Calculated properties

SCAN predicts that ordered WS₀.₂₅Te₁.₇₅ [P3m1] (remark: doubtful: the gap is so narrow that the bands may be crossed or inverted) has a calculated VBM–CBM gap of 0.1 eV. MACE-MPA-0 (machine-learned potential) predicts that Ca2Ni6P5 [I4/mmm] (+1.5% uniaxial strain along [001]) has a strain energy of 1.303 meV atom⁻¹ and a tension-positive uniaxial stress of 1.952 GPa.